DFT results

## In4TaHf [P4/mmm], -2% biaxial strain in the (001) plane
MS2 results
near-Fermi-level density of states (DOS, window half-width ≈ 0.2 eV): 0.415 states/eV per atom

## BaSrCa2Li [P4/mmm], on the lattice of BaSrCa2Cu
r²SCAN+SOC results
near-Fermi-level density of states (DOS, window half-width ≈ 0.2 eV): 1.238 states/eV per atom

## IrRuGe [P-62m]
r²SCAN results
near-Fermi-level density of states (DOS, window half-width ≈ 0.2 eV): 1.007 states/eV per atom

## AlCo2Ti2 [Immm]
HSE results
near-Fermi-level density of states (DOS, window half-width ≈ 0.2 eV): 0.381 states/eV per atom

## Ga3Ru2Ca [P6/mmm]
GGA-PBEsol results
near-Fermi-level density of states (DOS, window half-width ≈ 0.2 eV): 0.871 states/eV per atom
Voigt–Reuss–Hill shear modulus: 48.99 GPa
E_VRH: 129.4 GPa
elastic stiffness c11: 153.1 GPa
elastic stiffness c12: 68.37 GPa
elastic stiffness c13: 116.0 GPa

## WB [I4_1/amd], on the lattice of VB
GGA-PBEsol results
near-Fermi-level density of states (DOS, window half-width ≈ 0.2 eV): 0.241 states/eV per atom

## Zr3Ge [Pm-3m], on the lattice of Ti3Ge
mBEEF results
near-Fermi-level density of states (DOS, window half-width ≈ 0.2 eV): 0.921 states/eV per atom
Fermi velocity averaged over the Fermi surface: 4.595 10⁵ m/s

## TiZr2 [I4/mmm]
HSE results
near-Fermi-level density of states (DOS, window half-width ≈ 0.2 eV): 0.964 states/eV per atom
Fermi velocity averaged over the Fermi surface: 3.301 10⁵ m/s

## Cu3Si [Cmmm]
HSE results
near-Fermi-level density of states (DOS, window half-width ≈ 0.2 eV): 0.231 states/eV per atom
Fermi velocity averaged over the Fermi surface: 10.46 10⁵ m/s

## AlHf4B2Te [P-6m2]
GGA-PBEsol results
near-Fermi-level density of states (DOS, window half-width ≈ 0.2 eV): 0.536 states/eV per atom
Voigt–Reuss–Hill shear modulus: 79.32 GPa
E_VRH: 194.9 GPa
elastic stiffness c11: 216.0 GPa
elastic stiffness c12: 71.68 GPa
elastic stiffness c13: 74.28 GPa

## LaTi2Zn [P4/mmm], on the lattice of LaSc2Zn
AM05 results
remark: doubtful
near-Fermi-level density of states (DOS, window half-width ≈ 0.2 eV): 1.405 states/eV per atom

## In3PAs2 [I4/mmm]
r²SCAN results
near-Fermi-level density of states (DOS, window half-width ≈ 0.2 eV): 0.505 states/eV per atom